Mg2RhCoSb2 in C2/c, Ir substituting for Rh, 1 in 4 by DFT (PBEsol) → lattice parameter a 8.462 Å, unit-cell edge length b 12.40 Å, unit-cell edge length c 5.956 Å, average distance from the impurity site to the 12 nearest atoms 2.806 Å, change in cell volume per atom 0.073 %
roquesite (copper indium sulfide), Ge_Cu center, on 1 of 8 sublattice sites by DFT (r2SCAN) → lattice parameter a 5.580 Å, unit-cell edge length c 11.32 Å, average distance from the impurity site to the 4 nearest atoms 2.615 Å, change in cell volume per atom 3.885 %
TaNbCo in Fmmm, Zn substituting for Co, 1 in 12 by DFT (r2SCAN) → lattice parameter a 4.968 Å, unit-cell edge length b 8.549 Å, unit-cell edge length c 8.743 Å, average distance from the impurity site to the 10 nearest atoms 2.638 Å, change in cell volume per atom 0.782 %
Mg2SiO4 (magnesium orthosilicate) in Cmc21, Co_Mg center (6-fold site), 8.33% Co substitution by hybrid DFT (HSE06) → lattice parameter a 2.758 Å, unit-cell edge length b 9.396 Å, unit-cell edge length c 9.361 Å, average distance from the impurity site to the 6 nearest atoms 2.078 Å, change in cell volume per atom 0.248 %
NbSe2 (niobium diselenide) in P63/mmc, Ir_Nb center (site 2 of 2), on 1 of 12 sublattice sites by r2SCAN+D3(BJ) → lattice parameter a 3.453 Å, unit-cell edge length c 25.10 Å, average distance from the impurity site to the 6 nearest atoms 2.545 Å, change in cell volume per atom -0.556 %
MoAl5 in R-3c, Ga_Al center (next to 9 Al and 3 Mo), on 1 of 40 sublattice sites by DFT (r2SCAN) → lattice parameter a 4.908 Å, unit-cell edge length c 26.17 Å, average distance from the impurity site to the 12 nearest atoms 2.788 Å, change in cell volume per atom 0.025 %
ordered Cd0.125Hg0.875S0.375Te0.625 in P1, P_Te center (site 1 of 5), on 1 of 10 sublattice sites by DFT (r2SCAN) → lattice parameter a 4.418 Å, unit-cell edge length b 7.707 Å, unit-cell edge length c 15.37 Å, average distance from the impurity site to the 4 nearest atoms 2.462 Å, change in cell volume per atom -2.438 %
Ti3Hf2C2N3 in C2 by DFT (r2SCAN) → lattice parameter a 5.383 Å, unit-cell edge length b 15.64 Å, unit-cell edge length c 3.134 Å
HfMo2N3 in P6322 by DFT (r2SCAN) → lattice parameter a 5.055 Å, unit-cell edge length c 5.738 Å
ordered In0.5Ga0.5AlS3 in R3, Cd_Al center (site 1 of 2), on 1 of 6 sublattice sites by DFT (r2SCAN) → lattice parameter a 6.241 Å, unit-cell edge length c 16.98 Å, average distance from the impurity site to the 6 nearest atoms 2.658 Å, change in cell volume per atom 2.699 %
Y2Hf3Zn2 in R3m, Cd substituting for Zn (next to 4 Hf, 4 Y and 3 Zn), 1 in 8 by DFT (r2SCAN) → lattice parameter a 4.977 Å, unit-cell edge length c 22.15 Å, average distance from the impurity site to the 11 nearest atoms 3.138 Å, change in cell volume per atom 1.151 %
Ir3Pt in P4/mmm, Fe_Pt center, on 1 of 8 sublattice sites by DFT (r2SCAN) → lattice parameter a 2.730 Å, unit-cell edge length c 7.730 Å, average distance from the impurity site to the 12 nearest atoms 2.726 Å, change in cell volume per atom -0.531 %